Calculated properties

hybrid DFT (HSE06) run on LuNbO4 (C2/m), (001) surface, 13.5 Å film finished: E_vac − E_CBM = 3.62 eV
hybrid DFT (HSE06) run on BaTiO3 (P21/m), (001) surface, 12.6 Å film finished: E_vac − E_CBM = 0.96 eV; vs experiment: BaTiO3 (phase not stated): electron affinity 3.82 eV (conduction band minimum relative to vacuum)
DFT (LDA) run on InAl3PAs3 (P3m1, #156), (11-20)-oriented surface, 4.0 Å thick finished: E_vac − E_CBM = 3.82 eV
hybrid DFT (HSE06) run on Cs2SnCl2At2 (I4/mmm, #139), (1 0 0)-oriented surface, 5.6 Å thick finished: E_vac − E_CBM = 2.23 eV
hybrid DFT (HSE06) run on V2CdBr6, free-standing 2D crystal finished: E_vac − E_CBM = 3.02 eV
SCAN run on aluminum niobate (P2_12_12, #18), (0 1 0)-oriented surface, 9.9 Å thick finished: E_vac − E_CBM = 4.02 eV
vdW-DF3-opt1 run on Hf3TiSe8 (R-3m, #166), free-standing 2D crystal, 2-layer slab finished: E_vac − E_CBM = 5.45 eV
DFT-PBEsol run on Mo2S2SeTe, P substituting for Se in a sheet, 1 in 6 (remark: doubtful) finished: E_vac − E_CBM = 4.92 eV
DFT (r2SCAN) run on TiSnS2Se2 (Imm2, #44), (1 1 0)-oriented surface, 15.3 Å thick finished: E_vac − E_CBM = 5.59 eV
revTPSS run on RhAsS (Pca21), (010) surface, 17.3 Å film finished: E_vac − E_CBM = 4.59 eV
DFT-PBEsol run on Cd2HgS3 (Cmc2_1, #36), (1 0 0)-oriented surface, 18.6 Å thick finished: E_vac − E_CBM = 4.80 eV
DFT-PBEsol run on Rb2PdF6 (Fm-3m, #225), (1 1 1)-oriented surface, 19.8 Å thick finished: E_vac − E_CBM = 4.63 eV
HSEsol run on AlSiCN (P3m1), (11-20) surface, 6.2 Å film finished: E_vac − E_CBM = 2.73 eV
DFT (r2SCAN) run on CaMgP2Se6, neutral Mg_Se in a sheet, 30 atoms/cell (remark: doubtful) finished: E_vac − E_CBM = 4.35 eV
hybrid DFT (HSE06) run on WTiO4 (P21212), (100) surface, 4.6 Å film (remark: doubtful: this k-mesh is coarse for a metal) finished: E_vac − E_CBM = 4.75 eV
HSE06+D3(BJ) run on WMo2S5Te (Cm, #8), free-standing 2D crystal, layer number N = 1 (remark: doubtful) finished: E_vac − E_CBM = 3.55 eV
hybrid DFT (HSE06) run on Cs5HF4 (I4/m, #87), (1 1 0)-oriented surface, 13.4 Å thick finished: E_vac − E_CBM = 0.51 eV
PBEsol+D3 run on lutetium oxyselenide (P-3m1, #164), (11-20)-oriented surface, 7.4 Å thick finished: E_vac − E_CBM = 2.35 eV
DFT (r2SCAN) run on RaCa2Sb2 (P-3m1), (11-20) surface, 10.3 Å film finished: E_vac − E_CBM = 2.35 eV
DFT (LDA) run on WSTe (Pmma, #51), free-standing 2D crystal, 3-layer slab finished: E_vac − E_CBM = 4.09 eV
DFT-PBEsol run on MgAg2GeS4 (I-4, #82), (1 0 0)-oriented surface, 5.6 Å thick finished: E_vac − E_CBM = 4.07 eV
DFT-PBEsol run on Co2TeO3Cl2, free-standing 2D crystal finished: E_vac − E_CBM = 5.90 eV
HSE12s run on RuAgO4 (P-1, #2), (0 1 0)-oriented surface, 4.8 Å thick (remark: doubtful) finished: E_vac − E_CBM = 5.99 eV
mTASK run on indium arsenide (P4_2/mnm, #136), (0 0 1)-oriented surface, 10.8 Å thick finished: E_vac − E_CBM = 3.78 eV; vs experiment: InAs (F-43m): electron affinity 4.9 eV (300 K)
hybrid DFT (HSE06) run on MgHgO2 (C2/c, #15), (0 0 1)-oriented surface, 10.7 Å thick finished: E_vac − E_CBM = 2.92 eV
DFT-PBEsol run on CeTi2O6 (P-31m, #162), (11-20)-oriented surface, 7.6 Å thick finished: E_vac − E_CBM = 5.20 eV
rev-vdW-DF2 run on platinum disulfide (Pbca, #61), free-standing 2D crystal, 4-layer slab finished: E_vac − E_CBM = 4.27 eV
DFT (r2SCAN) run on Zn2GaPN4 (I-4), (100) surface, 6.7 Å film (remark: doubtful: the cell's symmetry or starting geometry may have kept it from a lower structure) finished: E_vac − E_CBM = 5.71 eV
HISS run on Rb2ZrBr6 (Fm-3m, #225), (1 1 1)-oriented surface, 6.1 Å thick finished: E_vac − E_CBM = 3.03 eV
r2SCAN+D3(BJ) run on Bi2Sb4SeTe8 (C2/m, #12), free-standing 2D crystal, layer number N = 1 finished: E_vac − E_CBM = 4.26 eV
r2SCAN+D3(BJ)-ATM run on SrCa3Ge2 (Pmc2_1, #26), (0 1 0)-oriented surface, 9.0 Å thick finished: E_vac − E_CBM = 2.10 eV
DFT-PBEsol run on SrCuSF (P4/nmm, #129), (1 0 0)-oriented surface, 9.7 Å thick finished: E_vac − E_CBM = 2.15 eV